| Compound | Space group | measured | Method | Result |
|---|---|---|---|---|
| SnCdSrSe4 | Ama2, no. 40 | - | r²SCAN+rVV10 | magnetization M 0.00 μB/atom |
| rock-salt CsCl | Fm-3m | CsCl (Pm-3m): formation enthalpy -433 kJ/mol (298 K) | DFT-r2SCAN | E_form -2.24 eV per atom |
| Li3Ti2O5 | C2/m | - | DFT-PBEsol | average volume per atom 8.5 A^3/atom |
| ReZr2 | I4/mmm, no. 139 | - | DFT-r2SCAN | crystallographic density Dx 10.20 g/cm3; signed distance to the hull of all other phases (positive above) 46 meV atom⁻¹; energy of cohesion 6.49 eV per atom; D(EF) 0.45 per eV per atom |
| ZnK2SiSe4 | I-4, no. 82 | - | r²SCAN+rVV10 | average volume per atom 27.3 A^3/atom |
| TiNbRu2 | Pm-3m | - | DFT-PBEsol | E_form -0.46 eV per atom |
| lithium perrhenate | C2/m, no. 12 | - | DFT-r2SCAN | magnetization M 0.00 μB/atom |
| Ra2ZrSe4 | I4/mmm | - | r²SCAN+rVV10 | E_form -2.02 eV per atom |